Computed values

HSE predicts that Sr6La4Zn3Ru2O20 in P1 has a calculated energy gap of 2.1 eV. r²SCAN gives La2Rh2Ga3 in C2/m a L* (CIELAB colour) of 77, a redness (a*) of 2, a CIELAB b* of 2 and a chroma in the CIE L*a*b* colour space of 3. r2SCAN+U gives Mn2P3O10 in P-1 an E_f of -2.4 eV per atom. r2SCAN+rVV10 predicts that Na2Ag2UTe4 in C2/m has an E_f of -0.8 eV per atom. r²SCAN predicts that LiTlPaS3 in Cmcm has a me*[100] of 5.3 m₀, an electron effective mass along [010] of 5.5 m₀ and an effective mass of electrons along the crystallographic c axis of 7.7 m₀. r²SCAN gives LaCuTa2O7Cl in P4/mmm a second-order elastic constant C11 of 290 GPa, a second-order elastic constant C12 of 42.8 GPa, a second-order elastic constant C13 of 131 GPa, a second-order elastic constant C33 of 324 GPa, a second-order elastic constant C44 of 36.0 GPa and a second-order elastic constant C66 of 56.3 GPa. r²SCAN predicts that Pd4PtAu7 in P-3m1 has an unscreened Drude ħω_p of 6.24 eV, an energy of the lowest plasmon mode of 23.47 eV, a localized surface plasmon resonance quality factor −ε1/ε2 at 633 nm of 0.64, a total solar absorptance of an opaque surface of 31 %, a fraction of daylight transmitted by a 10-nm-thick film of 28 % and a spectral extent of optical hyperbolicity of 0.00 eV. r²SCAN predicts that Mg8Ru in I4/mmm has a Ru 4d projected DOS at the Fermi level (states/eV per Ru atom) of 0.56. r2SCAN+rVV10 predicts that CsHg2Br5 in P21/m has a calculated energy gap of 2.2 eV. r²SCAN gives Ag7ZnAl4 in C2/m an unscreened Drude ħω_p of 7.44 eV, a lowest unscreened intraband plasma energy over electric-field directions of 6.88 eV, an energy of the lowest plasmon mode of 10.23 eV, a localized surface plasmon resonance quality factor −ε1/ε2 at 633 nm of 0.61, a total solar absorptance of an opaque surface of 27 % and a fraction of daylight transmitted by a 10-nm-thick film of 23 %. r²SCAN gives Fe4PdPt15 in P4/mmm a DOS at the Fermi level (SOC included) of 0.81 per eV per atom. r²SCAN predicts that PuNiGa in P-62m has a Pu 6d projected DOS at the Fermi level (states/eV per Pu atom) of 0.23, a Pu 5f projected DOS at the Fermi level (states/eV per Pu atom) of 1.71, a Ni 3d projected DOS at the Fermi level (states/eV per Ni atom) of 0.31, a Ga 4s projected DOS at the Fermi level (states/eV per Ga atom) of 0.018 and a Ga 4p projected DOS at the Fermi level (states/eV per Ga atom) of 0.15.